Computed values

* tetragonal CdSnP₂(101) on a rhombohedral GeTe(112̄0) substrate: r²SCAN+rVV10 work of separation 0.822 J/m², shortest distance across 2.31 Å, interface dipole -0.169 eV
* rhombohedral NdAlO₃(101̄4) on a rhombohedral LaAlO₃(112̄0) substrate: r²SCAN+rVV10 work of separation 3.65 J/m², shortest distance across 1.89 Å, interface dipole 0.429 eV
* Fm-3m KI(110) on I-42d AgAlTe2(110): r²SCAN+rVV10 work of separation 0.287 J/m², shortest distance across 2.67 Å, interface dipole -1.41 eV
* rutile IrO₂(100) on a cubic BaZrO₃(100) substrate, lattice match 2: r²SCAN+rVV10 (remark: this method failed a lab check: work of separation) work of separation 1.34 J/m²
* cubic SrTiO₃(110) on a spinel MgSc₂S₄(110) substrate, lattice match 2: r²SCAN+rVV10 work of separation 0.989 J/m², shortest distance across 2.00 Å, interface dipole 0.595 eV
* cubic Ir(111) on a η′-Cu₆Sn₅(100) substrate: r²SCAN+rVV10 work of separation 3.31 J/m², shortest distance across 2.49 Å, contact potential 1.04 eV
* rutile RuO₂(110) on a cubic Yb(110) substrate, lattice match 2: r²SCAN+rVV10 work of separation 5.54 J/m², shortest distance across 2.15 Å
* cubic YMg(100) on a cubic SrS(100) substrate: r²SCAN+rVV10 (remark: this method failed a lab check: work of separation) work of separation 0.806 J/m²
* bilayer TiS2: r²SCAN+rVV10 (remark: this method failed a lab check: work of separation) work of separation 0.323 J/m²
* hexagonal BaAg₅(112̄1) on a tetragonal TiAl₃(112) substrate: r²SCAN+rVV10 work of separation 1.86 J/m², shortest distance across 2.62 Å, contact potential -0.940 eV
* cubic NaBr(100) on an orthorhombic CuSbS₂(001) substrate: r²SCAN+rVV10 work of separation 0.257 J/m², shortest distance across 2.80 Å, interface dipole -0.417 eV
* hexagonal Ho(0001) on a cubic BaSe(100) substrate: r²SCAN+rVV10 (remark: this method failed a lab check: work of separation) work of separation 0.931 J/m²
* cubic LiCl(100) on a cubic ScNiSb(110) substrate: r²SCAN+rVV10 work of separation 0.507 J/m², shortest distance across 2.64 Å, interface dipole -1.28 eV
* triclinic HfZrO₄(101) [baddeleyite (-101)] on a rhombohedral AlF₃(112̄0) substrate: r²SCAN+rVV10 work of separation 1.88 J/m², shortest distance across 1.78 Å, interface dipole -2.33 eV
* fluorite CaF₂(110) on a cubic KCl(110) substrate: r²SCAN+rVV10 work of separation 0.369 J/m², shortest distance across 2.57 Å, interface dipole -0.524 eV
* cubic SrF₂(111) on a cubic InP(111)A substrate, lattice match 3: r²SCAN+rVV10 work of separation 0.756 J/m², shortest distance across 2.30 Å, interface dipole -0.817 eV
* trigonal MgCl₂(0001) on a tetragonal AgGaS₂(110) substrate: r²SCAN+rVV10 work of separation 0.158 J/m², shortest distance across 3.37 Å, interface dipole -0.0399 eV
* orthorhombic CaAg(001) on a cubic BAs(111)B substrate, lattice match 2: r²SCAN+rVV10 (remark: this method failed a lab check: work of separation) work of separation 1.88 J/m²
* Fm-3m KI(100) on Pm-3m K3AuO(110): r²SCAN+rVV10 work of separation 0.273 J/m², shortest distance across 2.66 Å, interface dipole 1.48 eV
* cubic LiBr(100) on a monoclinic La₂Si₂O₇(011) substrate: r²SCAN+rVV10 work of separation 0.824 J/m², shortest distance across 1.86 Å, interface dipole 2.16 eV
* rhombohedral Al₂O₃(0001) on a rhombohedral Ge₄As₂Te₇(0001) substrate: r²SCAN+rVV10 work of separation 0.493 J/m², shortest distance across 2.92 Å, interface dipole 0.970 eV
* F-43m ZnS(110) on Cmce P(010): r²SCAN+rVV10 work of separation 0.266 J/m², shortest distance across 3.36 Å, interface dipole 0.0247 eV
* monoclinic MgWO₄(010) on an orthorhombic SrCaSi(100) substrate: r²SCAN+rVV10 work of separation 0.931 J/m², shortest distance across 2.39 Å, interface dipole 1.02 eV
* trigonal La₂O₂S(0001) on a rhombohedral Ge₄As₂Te₇(0001) substrate: r²SCAN+rVV10 work of separation 0.444 J/m², shortest distance across 3.20 Å, interface dipole -0.312 eV